r²SCAN+rVV10 predicts that the reaction O-ZrI3* + NH3 → O-ZrI2(NH2)* + HI (co-reactant's ligand exchange; following O-H* + ZrI4 → O-ZrI3* + HI; the grafted Zr is bonded to one O and one OH of the surface) on α-cristobalite SiO2(101) slab with 4.9 single Si–OH groups per square nanometer of surface (periodic cell with a 1.63 nm² cross section) (remark: not checked against measurements) has an adsorption energy E_ads of the reactant (negative = exothermic) of -1.18 eV, an overall reaction energy ΔE (isolated reactants → isolated products) of 0.93 eV, a final-state energy with the by-product desorbed, referenced to the isolated reactants (best site found) of 0.73 eV, a ΔE (separated reactants → adsorbed products, before desorption) of 0.37 eV and an energy change on desorption of the product molecule (adsorbed → gas) of 0.57 eV.